First-principles data

crystal & space group & case & theory & remark & electron effective mass m* [m_e] \\
\hline
AgZn2InSe4 & I-42m & - & DFT-PBEsol & - & 0.05 \\
PbHgSe2 & - & sheet, -1.5% biaxial strain in its plane & DFT-r2SCAN & - & 0.10 \\
HfSiC2 & P63mc & - & DFT-PBE & - & 0.53 \\
Mo4SSe7 & Pm & -1.2% uniaxial strain along [100] & GFN1-xTB (tight binding) & doubtful: it relaxed to a cell whose proportions differ from the given one's by over 8% & 1.04 \\
K5SnAs3 & P21/c & -0.5% biaxial strain in the (001) plane & DFT-PBEsol & - & 0.13 \\
Ge3Si13 & Cm & +2% uniaxial strain along [100], other dimensions held & AM05 & doubtful & 0.31 \\
NaAgClI & P4/mmm & - & revPBE & - & 0.37 \\
LiGaS2 & Pca21 & - & DFT-PBE & - & 0.38 \\
YAgTi2O6 & Pmn21 & - & DFT-r2SCAN & doubtful & 1.70 \\
cotunnite-type PbF2 & - & +1.2% biaxial strain in the (001) plane & DFT-PBEsol & - & 0.85 \\
InGa2AlO6 & Cm & - & DFT-PBEsol & - & 0.24 \\
W2MoS6 & Cm & -1.2% biaxial strain in the (001) plane & PBE+D3(BJ) & doubtful & 0.55 \\
SnSi6C7 & R3m & -1.5% uniaxial strain along [0001] & PBEsol+D3 & - & 0.39 \\
CaMgNH & I-4m2 & on the lattice of CaMgNF & mBJ & - & 0.57 \\
HfTi3O8 & Immm & - & DFT-r2SCAN & doubtful & 1.10 \\
SiGeN2O & Cc & - & PBE+D3(BJ) & - & 0.43 \\